Computed values

4H-carborundum, tungsten on the silicon site, at the 2a Wyckoff position with 4 C nearest neighbours, average distance 1.88 Å by DD-RSH-CAM -> dNN(W–C) at q = -1 2.04 Å, W displacement from the ideal lattice site, charge state -1 0.10 Å